Calculated properties

Within HSE06, trigonal NbTi4Mo (P3m1) is found to have an electronic density of states near the Fermi level (within about 0.2 eV) of 0.933 states/eV per atom.
Within HSE06, W3Ti (Fm-3m) (on the lattice of W3Mo) (remark: doubtful) is found to have an electronic density of states near the Fermi level (within about 0.2 eV) of 0.685 states/eV per atom.
monoclinic CoAlSi (P2_1/m) (at 6 gigapascals) was studied in LDA, where its electronic density of states near the Fermi level (within about 0.2 eV) equals 0.467 states/eV per atom.
Within WC, orthorhombic Ag2In (Cmcm) ((001) biaxial strain, ε = +0.75%) is found to have an electronic density of states near the Fermi level (within about 0.2 eV) of 0.270 states/eV per atom.
rhombohedral In3Te (R-3m) was studied in OFR2, where its electronic density of states near the Fermi level (within about 0.2 eV) equals 0.406 states/eV per atom and its Fermi velocity averaged over the Fermi surface equals 9.205 10⁵ m/s.
TiTaCr4 (F-43m) (+1% biaxial strain in the (110) plane) was studied in PBEsol, where its electronic density of states near the Fermi level (within about 0.2 eV) equals 0.641 states/eV per atom, its strain energy E_s equals 2.970 meV per atom and its average of the two in-plane principal stresses (tension taken as positive) equals 3.574 GPa.
La2Ge2Te (R-3m) was studied in LDA, where its electronic density of states near the Fermi level (within about 0.2 eV) equals 0.392 states/eV per atom.
Within r²SCAN, cubic CuAgZn2 (Fm-3m) is found to have an electronic density of states near the Fermi level (within about 0.2 eV) of 0.233 states/eV per atom, a Fermi velocity averaged over the Fermi surface of 14.52 10⁵ m/s, an unscreened plasma energy averaged over polarisation directions of 9.733 eV and a bulk resistivity × MFP, directional mean of 7.708 10⁻¹⁶ Ω m².
Within SCAN+rVV10, tetragonal BaIn2Sb (P4mm) is found to have an electronic density of states near the Fermi level (within about 0.2 eV) of 0.247 states/eV per atom and a Fermi velocity averaged over the Fermi surface of 6.337 10⁵ m/s.
cubic GaSe (Fm-3m) was studied in HSE06, where its electronic density of states near the Fermi level (within about 0.2 eV) equals 0.392 states/eV per atom and its Fermi velocity averaged over the Fermi surface equals 10.06 10⁵ m/s.
Ca3ZnO (Pm-3m) was studied in LDA (VWN), where its electronic density of states near the Fermi level (within about 0.2 eV) equals 0.695 states/eV per atom.
orthorhombic ZrV3C4 (Pmm2) was studied in optB86b-vdW, where its electronic density of states near the Fermi level (within about 0.2 eV) equals 0.569 states/eV per atom.